Task: estimate the HSE06+MBD-FI (on r2SCAN+rVV10's structures) result for manganese bismuth telluride in R-3m (scheme: MBD-FI, parts: layers).
Answer: exfoliation energy in HSE06+MBD-FI 14.9 meV/Å²

Task: estimate the HSE06+MBD-FI (on r2SCAN+rVV10's structures) result for Al2CS in R-3m (scheme: MBD-FI, parts: layers).
Answer: exfoliation energy in HSE06+MBD-FI 12.2 meV/Å²